Calculated properties

compound & space group & system & theory & remark & result \\
\hline
ZB indium phosphide & - & beryllium on the indium site next to a phosphorus-on-indium antisite defect, charge +1, Cs symmetry, local vibrational mode: the highest of 14 found about its light atoms & r2SCAN & further local modes may be missing; the cell may be too small & mode kinetic energy fraction on the defect Be 0.83; fraction of the mode's kinetic energy on a P atom 2.22 Å from the defect's Be atom (larger fraction of 2 such atoms) 0.08; fraction of the mode's kinetic energy on a P atom 2.22 Å from the defect's Be atom (smaller fraction of 2 such atoms) 0.08; vibration angle of the defect's Be atom from a ⟨110⟩ direction 0 deg \\
3C-SiC & F-43m & B on C's site next to B on Si's site, 3C polytype, charge -1, C3v symmetry, local vibrational mode: the highest of 2, mostly of atoms other than the defect's B and B, in a phonon gap & r2SCAN & - & kinetic energy fraction of the mode localised on the largest contributor of the 3 C neighbours at 1.70 Å from the defect B 0.21; squared amplitude of the normalized mass-weighted eigenvector on a C atom 1.70 Å from the defect B, 2nd largest of 3 such values 0.19; squared amplitude of the normalised mass-weighted eigenvector on a C atom 1.70 Å from the defect B, 3rd largest of 3 such values 0.19; mode KE fraction carried by the defect B closest to C 0.03 \\
α-quartz germanium dioxide & - & interstitial hydrogen next to interstitial hydrogen, charge 0, C2 symmetry, local vibrational mode: the highest of 5, mainly a stretch of H-H & r2SCAN & - & fraction of the mode's kinetic energy on one of the two H atoms of the defect 0.50; proportion of the vibrational mode's kinetic energy carried by the other atom of the defect's H pair 0.50; tilt of the oscillation direction away from the c-axis for the other H atom of the defect complex 89 deg \\
A-lanthanum oxide & - & silicon on the lanthanum site next to interstitial hydrogen, charge 0, Cs symmetry, local vibrational mode: the 5th highest of 7 & r2SCAN & - & fractional contribution to the mode's kinetic energy from the largest contributor of 3 oxygen atoms 1.65 Å from the defect's silicon 0.27; kinetic energy distribution (KED) fraction for the 2nd most contributing of 3 O atoms located 1.65 Å from the defect Si 0.27; mode kinetic energy fraction on the defect H 0.21; mode kinetic energy fraction on O at 1.65 Å from the defect Si atom (3rd highest value among 3 such neighbors) 0.11; fraction of the mode's kinetic energy on one O atom 1.68 Å from the defect Si atom 0.07; mode kinetic energy fraction on the defect Si 0.05 \\
α-gallium nitride & - & beryllium on the gallium site next to a nitrogen vacancy defect, charge +2, Cs symmetry, local vibrational mode: the 5th highest of 5, in a phonon gap & r2SCAN & - & fraction of the mode's kinetic energy on one N atom 1.71 Å from the defect Be atom 0.32; mode kinetic energy fraction on the defect Be 0.22; mode kinetic energy fraction on N at 1.69 Å from the defect Be atom (higher value of 2 such neighbors) 0.12; KE(N)/KE(mode) for N at 1.69 Å from defect Be (lower ratio of 2 such atoms) 0.09; angle between the c axis and the displacement of the defect Be atom 14 deg \\
ZB gallium arsenide & - & oxygen on the arsenic site next to oxygen on the arsenic site, charge +2, C2v symmetry, local vibrational mode: the highest of 6, shared by the defect's O and O & r2SCAN & - & proportion of the vibrational mode's kinetic energy carried by the other atom of the defect's O pair 0.47; fraction of the mode's kinetic energy on one of the two O atoms of the defect 0.46; fraction of the mode's kinetic energy on a Ga atom 1.99 Å from the defect's O atom 0.04; tilt of the oscillation direction away from ⟨111⟩ for the other O atom of the defect complex 10 deg \\